Calculated properties

1. CsRhGe in P4/nmm: phonons alone in r2SCAN, at 300 K r2SCAN electron mean free path at room temperature 10.4 nm
2. Li4Cu2AlSn in P-4m2: r2SCAN net magnetization 0.0 Bohr magnetons per atom
3. BaCu2O2 in C2/m: the learned potential PET-MAD, at its own relaxed structure and not DFT's volume after relaxation with a machine-learning potential only 17.72 A^3/atom, formation energy from geometry optimization with a machine learning interatomic potential alone -1.458 eV/atom, energy relative to competing phases after MLIP-only relaxation 49 meV per atom
4. MnCo2B4 in Immm: r2SCAN atomic volume 8 A^3/atom
5. SrPbSiS4 in Pnma: r2SCAN calculated E_gap 2.4 eV
6. CuSe2Cl in P21/c: HSE06 calculated E_gap 1.6 eV [experiment: optical gap 1.6 eV (single crystal, 298 K, spectral reflectance)]
7. KAcO2 in P6_3/mmc: r2SCAN net magnetization 0.0 Bohr magnetons per atom
8. Hf2BTe in P6_3/mmc: r2SCAN calculated E_gap 0.0 eV
9. MoO3 in C222_1: r2SCAN+D4 electron DOS mass 1.14 m_0, minimum energy separation to the next conduction band for states near the CBM 2.32 eV, electron effective mass in the lightest direction 0.20 m_0, vertical energy gap from the conduction band edge to the next band up 2.41 eV, hole DOS mass 8.90 m_0, smallest energy separation to the next band among states near the valence band maximum 0.24 eV
10. TlPSe2S in Cmmm: r2SCAN high-frequency dielectric constant ε∞ 6.52
11. TaNbCl8 in C2: r2SCAN+rVV10 net magnetization 0.0 Bohr magnetons per atom
12. KBH4 in F-43m: PBEsol piezoelectric coefficient e33 along the direction of its maximum 0.18 C m⁻², d33,max 15.3 pC/N, g33,max 392.2 mV m/N, max. piezoelectric shear coefficient d_shear 26.5 pC/N, hydrostatic charge constant (dh) 0.0 pC/N, maximum thickness-mode coupling k_t² for longitudinal bulk acoustic waves 4.5 %
13. Li2YSn in Fm-3m: r2SCAN lowest principal value of ρe-ph at room temperature from the r2SCAN functional 37.26 μΩ·cm, resistivity anisotropy ρ_max/ρ_min (r2SCAN) 1, r2SCAN electron-phonon resistivity at 77 K in the Ziman approximation 7.39 μΩ·cm, temperature coefficient of the phonon-limited resistivity at room temperature in r2SCAN 0.36 % per K, Drude momentum relaxation time at room temperature calculated with r²SCAN 7.4 fs, ħω_p (r²SCAN) 4.22 eV
14. GaTeCl in Pnnm: r2SCAN+rVV10 pressure coefficient of the mean refractive index 59.54 10⁻³ per GPa, maximum stress-optic coefficient 32.8 per TPa, max. AOFM for longitudinal acoustic waves 264.69 10⁻¹⁵ s³/kg, largest Brillouin scattering figure of merit n⁷p²/ρv 1800 10⁻⁹ m² s/kg
15. MgIr in Pm-3m: r2SCAN ρ 12.22 g/cc, cohesive energy per atom 4.71 eV/atom, density of states at the Fermi energy 0.75 per eV per atom
16. Ni3MnO4 in Cmmm: r2SCAN+U, at 300 K with vibrations finite-temperature volume V at room temperature (r²SCAN+U, vibrations included) 9.69 A^3/atom